DFT results

## trigonal HfNb₅CN₅ (P3m1)
DFT (r2SCAN) results
formation energy: -1.24 eV atom⁻¹

## trigonal YAl₃B₂N₆ (P3m1)
DFT (PBE) results
formation energy: -0.80 eV atom⁻¹

## HfZrSnSe6, sheet
DFT (PBEsol) results
cell parameter a: 6.516 angstrom
average nearest-neighbor distance: 2.672 angstrom
out-of-plane distance between the outermost atoms: 3.171 angstrom

## Bi₃SbS₆, 2D sheet
PBEsol+D3(BJ) results
remark: doubtful
CBM depth below vacuum: 5.17 eV

## Sc2YGa3N6 (Pm)
DFT (PBEsol) results
directionally averaged hole effective mass (harmonic mean): 0.590 m0

## trigonal In₅GaTe₂Se₄ (P3m1)
PET-OMat-S+D3(BJ) (machine-learned potential) results
volume per atom: 30.3 Å^3/atom

## rhombohedral GaAl₆P₇ (R3m), uniaxially strained by +2% along [11̄00]
revPBE results
volume per atom: 21.5 Å^3/atom

## LiSbS2 (I41/amd), at 4 GPa
MACE-MPA-0 (machine-learned potential) results
volume per atom: 19.1 Å^3/atom

## orthorhombic NbWO₅ (Pmmm)
DFT (PBE) results
crystal density: 6.145 g cm⁻³
average nearest-neighbor distance: 1.927 angstrom
cell parameter a: 3.848 angstrom
unit-cell edge length b: 3.882 angstrom
cell length c: 12.90 angstrom
average Nb-site bond length (2 nearest neighbors): 1.912 angstrom

## NiAs-type MnSe, uniaxially strained by +1% along [11̄00]
DFT (PBE) results
mean lateral strain ε_lat: -0.267 %

## ZrHfSi4 (P2/c)
SevenNet-0 (machine-learned potential) results
bulk modulus B: 130 GPa

## RhCo (R-3m)
DFT (PBE) results
magnetization M: 1.15 μB/atom